Simulation summary

compound, space group, system, theory, maximum site-projected spin moment [Bohr magnetons]
tetragonal CaCrF4, I4/mcm, FM, DFT-PBEsol, 2.981